Simulation summary

When ordered Mg3Al0.5In0.5 (space group P4/mmm) is calculated with PBEsol (remark: without LO-TO splitting), the ω_max(Γ) is 257 cm-1. We ran r2SCAN on Ca2O2Cl3 (space group C2/m) (remark: without LO-TO splitting) and found that its ω_max(Γ) is 1159 cm-1.